DFT results

## Y₂Se₃ (P2₁/m, monoclinic)
r2SCAN with spin–orbit coupling results
spin-orbit split-off energy: 0.37 eV
spin-orbit-induced spin splitting in the valence band: 0.00 meV
valence-band linear Rashba/Dresselhaus spin-splitting coefficient: 0.00 eV Å
conduction-band spin splitting Δc: 0.00 meV
spin-splitting parameter α of the conduction band: 0.00 eV Å

## ZnIn₃AsTe₄ (P1, triclinic)
r2SCAN with spin–orbit coupling results
spin-orbit split-off energy: 0.73 eV
spin-orbit-induced spin splitting in the valence band: 0.00 meV
valence-band linear Rashba/Dresselhaus spin-splitting coefficient: 0.10 eV Å
conduction-band spin splitting Δc: 0.00 meV
spin-splitting parameter α of the conduction band: 0.22 eV Å

## K2NiCl6 (Fm-3m)
r2SCAN with spin–orbit coupling results
spin-orbit split-off energy: 0.070 eV
spin-orbit-induced spin splitting in the valence band: 0.00 meV
valence-band linear Rashba/Dresselhaus spin-splitting coefficient: 0.00 eV Å
conduction-band spin splitting Δc: 0.00 meV
spin-splitting parameter α of the conduction band: 0.00 eV Å

## Na2SrZnSb2 (Pmc21)
r2SCAN with spin–orbit coupling results
spin-orbit split-off energy: 0.59 eV
spin-orbit-induced spin splitting in the valence band: 0.00 meV
valence-band linear Rashba/Dresselhaus spin-splitting coefficient: 0.08 eV Å
conduction-band spin splitting Δc: 0.00 meV
spin-splitting parameter α of the conduction band: 0.29 eV Å